At the ωB97M-V/C-PCM//B3LYP-D4 level, Ta–O bond cleavage in TaO(OH)2-OTaO(OH)2 (a cluster model of Ta2O5) by OH⁻ in aqueous solution (no further explicit waters, etchant at 1 mol/L, hydrolysis) (remark: this method missed its lab check; in ωB97M-V/SMD it lies below a neighboring minimum, so is no barrier from that side; includes the metal's uptake of water; the metal may hold too few waters; with so few waters the separated reactants lie too high, so the etchant seems too reactive; forms with a further bridge, which can be much lower, were left out) shows a G(TS) − ΣG(isolated reactants) for Ta–O bond cleavage at 25 °C of -98.6 kJ mol⁻¹.

At the ωB97M-V/SMD//B3LYP-D4 level, the aqueous cleavage of the In-O bond of In(OH)2(H2O)-OIn(OH)2(H2O) (a cluster model of In2O3) by water (helped by NH3) (3 further explicit waters, etchant at 1 mol/L, hydrolysis) (remark: this method missed its lab check; in ωB97M-V/SMD it lies below a neighboring minimum, so is no barrier from that side; includes the metal's uptake of water; the metal may hold too few waters; forms with a further bridge, which can be much lower, were left out) shows a G(TS) − ΣG(isolated reactants) for In–O bond cleavage at 25 °C of -18.7 kJ mol⁻¹.